Calculated properties

DFT (r2SCAN) gives a Zn atom (bonded to 5 O; to 4 O without the defect; 2.61 Å from the defect) at an O vacancy holding two H (charge +2; as one H on metal and a hydroxyl; the missing O was bonded to 2 In, 1 Ga and 1 Zn; nearest metals Ga at 2.0 Å, In at 2.2 Å, Zn at 2.5 Å, In at 2.5 Å and Zn at 3.2 Å) in amorphous InGaZnO$_{4}$ (remark: such values missed their lab check; a learned potential made the glass; the sign means little, as η is near 1) a quadrupole coupling C_Q of ⁶⁷Zn of 13.7 MHz and a field-gradient asymmetry η of 0.94.